1. amorphous indium zinc oxide with an atomic In:Zn ratio of 1:1, O atom (of a hydroxyl; neighbours Zn at 2.04 Å (which has 4 O), Zn at 2.12 Å (4 O), Zn at 2.21 Å (5 O); H at 0.972 Å; 0.97 Å from the defect) at interstitial H (charge -1; as a hydroxyl; nearest metals Zn at 2.4 Å, Zn at 2.6 Å, Zn at 2.7 Å, Zn at 2.7 Å and Zn at 2.9 Å): r2SCAN ΔSCF (remark: a learned potential made the glass; it may ionize in a larger cell; metals trap two of the electrons, and in HSE06 such forms are almost never as stable as charge +1; includes a lasting rearrangement of the glass; without the cell's charged background, about 0.2 eV higher per unit of positive charge) O 1s core-level shift (CLS) from the mean O binding energy in the pristine film 1.78 eV
2. am-InGaZnO₄, O atom (bonded to 2 Ga and 1 Zn; 1.90 Å from the defect) at interstitial H (charge -1; as a hydroxyl; nearest metals Ga at 2.3 Å, Ga at 2.4 Å, Ga at 2.7 Å, Zn at 2.7 Å and Zn at 2.7 Å): HSE06 on r2SCAN geometries (remark: such values missed their lab check; a learned potential made the glass; the structure isn't a minimum in HSE06; it may ionize in a larger cell; metals trap two of the electrons, and in HSE06 such forms are almost never as stable as charge +1; includes a lasting rearrangement of the glass; the sign means little, as η is near 1) ¹⁷O quadrupole coupling constant (C_Q) 5.12 MHz
3. loss of H⁺ and H₂O from [ZnF(H₂O)₅]⁺ to give [ZnF(OH)(H₂O)₃] in water: ωB97M-V/SMD//B3LYP-D4 with no outer waters and a literature proton hydration energy (remark: this method missed its lab check; the method's mean absolute error on like measurements is 4.1 log units) acid ionization constant (pK_a) at 25 °C 7.6, standard reaction Gibbs energy at 25 °C 43.1 kJ mol⁻¹
4. clean TiN (100) facet, reaction HfCl4 → HfCl3* + Cl* at a full inhibitor layer of aniline (bound by aniline → C6H6N* + ½ H2; 4.5 per nm²), 1.78 nm² cell: r2SCAN+rVV10 (remark: not checked against measurements; other bonds change too; the inhibitors move aside, over an unknown barrier) reaction energy from the separated reactants to the adsorbed products -1.27 eV
5. bare AlN(10-10), surface Al atom (bonded to 3 N, and to Cl of the adsorbate; 0.1 Å above the adsorbate-free surface's top heavy atom) beside reacted SiCl4 (split into Cl3Si (on Al and N) and Cl (on Al)), coverage 1.08 per nm²: PBEsol ΔSCF on r2SCAN+rVV10 geometries (remark: its lab check passed, but had no case like this; other products may be lower) Al 2p3/2 binding energy shift relative to the substrate peak 1.11 eV
6. (010) 180° domain wall in orthorhombic Pca21 Zr₀.₉₆₄Si₀.₀₃₆O₂, with the tetragonal pattern reversed and the polar layers in register, which is locally Pbca, one random arrangement of 168 sites: HSE06 on r2SCAN+rVV10 geometries (remark: not checked against measurements; a lower form on the path isn't counted) domain wall formation energy per unit area 31 mJ/m²
7. alpha-quartz silica (P3₂21), pair made of a Mg dopant on a Si site and an O vacancy, in its lowest form at each charge: HSE06 (remark: not checked against measurements) slope of the defect formation energy versus biaxial strain in the (001) plane (tensile positive) for charge state 0 -35 meV/%, minimum ∂E_form/∂ε over orientations, uniaxial tension along [100] with lateral relaxation, charge state 0 -23 meV/%, strain sensitivity of the defect formation energy under [100] uniaxial tensile stress, signed maximum over orientations (q = 0) -7 meV/%
8. ZrBe₅ (P6/mmm), r2SCAN structure: HSE06 + Boltzmann transport with a constant mean free path (remark: the same calculation in r2SCAN missed its lab check) apparent carrier concentration from the magnitude of the mean Hall coefficient at 295 K 0.912 ×10²² cm⁻³, μ_H(295 K) per nm of mean free path 3.51 cm2/V·s
9. bare Ru(0001), reaction AlMe3 → C3H8Al* + H* (by C-H scission; AlMe3 = trimethylaluminium) at a full inhibitor layer of butanethiol (bound by BuSH → C4H9S* + ½ H2; 5.7 per nm²), 1.57 nm² cell: r2SCAN+rVV10 (remark: not checked against measurements; a higher saddle may lie on the way; other bonds change too; the inhibitors move aside, over an unknown barrier; the top may be a constrained point on the way into the layer) energy of the transition state with respect to the separated reactants 2.18 eV, ΔE_TS, inhibited minus uninhibited surface, each at its best site 3.89 eV
10. isolated slab with 6 metal-atom layers built from bulk P42/nmc HfO₂ in the (001) orientation, indexed on a 3.6 × 3.6 × 5.2 Å cell, with 1 NH3 taken up on each face per 25 Å² cell: r2SCAN+rVV10 (remark: not checked against measurements; the film left that phase as it relaxed, and what it became depends on the search) avg. M–NH₂ bond length (surface NH₂, bound to 2 cations) 2.25 angstrom, mean QTAIM charge of surface NH₂ with 2 nearest-neighbour cations -0.58 e, average bond length of 2-fold coordinated surface O 2.00 angstrom, mean net Bader charge of surface O coordinated to 2 metal atoms -1.29 e, average bond length of 3-fold coordinated surface O 2.09 angstrom, mean net Bader charge of surface O coordinated to 3 metal atoms -1.32 e
11. removal of SiH₃O from gaseous AlH₂(OSiH₃) to leave AlH₂: PBE0-D3(BJ)//ωB97X-D3(BJ) (remark: not checked against measurements) D_0 5.54 eV
12. amorphous Si₃N₄ surface with 4.3 NH₂ and 4.3 NH groups per nm², as against an amorphous SiO₂ surface with 4.1 OH groups per nm², initial uptake of dicarbonyl(cyclopentadienyl)(ethyl)ruthenium with no inhibitor, precursor at 10 Pa: transition-state theory on ωB97M-V//r2SCAN+rVV10 (no better than guessing on published processes) (remark: r2SCAN+rVV10 missed its lab check on sticking probabilities; first steps on ideal surfaces, not a film's selectivity; one patch of a glass that a learned potential made; the slab has a lower form; this approach missed its lab check on selectivity; uptake on SiO2 is rough) orders of magnitude by which the uptake rate on Si₃N₄ exceeds that on SiO₂ at 150 °C -7.1, orders of magnitude by which the uptake rate on Si₃N₄ exceeds that on SiO₂ at 250 °C -6.8
13. benzotriazole adsorbed on Mo(110), with half a layer of O in threefold hollows (2×1), coverage 0.89 per nm², intact: r2SCAN+rVV10 shortest N_ads–Mo_surf bond distance 2.11 angstrom, largest adsorption-induced change in N-N bond length 0.068 angstrom, largest Δr(N–H) upon adsorption 0.012 angstrom, largest Δr(C–N) upon adsorption 0.011 angstrom
14. amorphous Si₃N₄ with surface densities of 4.3 NH₂ and 4.3 NH per nm², reaction N-H* + HfCp(NMe2)3 → N-Hf(C5H5)(NMe2)2* + HNMe2 (HfCp(NMe2)3 = (cyclopentadienyl)tris(dimethylamido)hafnium) at a full inhibitor layer of methanesulfonic acid (bound by MeSO3H + NH2* → CH3SO3* + NH3; 3.4 per nm²), less one molecule per cell,, 1.16 nm² cell, gas at 10 Pa: transition-state theory on ωB97M-V//r2SCAN+rVV10 (remark: not checked against measurements; its edge-sharing tetrahedra may be unusually reactive; no saddle was found; one patch of a glass that a learned potential made; the products lie above the transition state; the slab has a lower form; with estimated vibrations) log10 of the reaction probability at 250 °C -17.5
15. Mo(N(CH3)2)2 adsorbed on Si-terminated Mo5Si3(110): r2SCAN+rVV10//rev-vdW-DF2 (remark: the same calculation in rev-vdW-DF2 missed its lab check) formation energy w.r.t. Mo(s) + CH₄(g) + NH₃(g) + H₂(g) 3.17 eV
16. the gas-phase reaction RuCpCl(CO)2 → RuCl(CO)2 + Cp: ωB97M(2)//PBE0-D3(BJ) (remark: not checked against measurements; far from the other functionals) bond dissociation enthalpy (BDE) at 298 K 388.2 kJ mol⁻¹